Within rev-vdW-DF2, the H-transfer step from adsorbed CH₃CH₂CHCH₂ to the Rh(111) surface, CH₃CH₂CHCH₂* → CH₃CHCHCH₂* + H* (remark: this method missed its lab check) is found to have an ETS − EIS, with the adsorbed reactant as initial state of 0.28 eV and an Ea,app (from the gas-phase reactant) of -1.08 eV.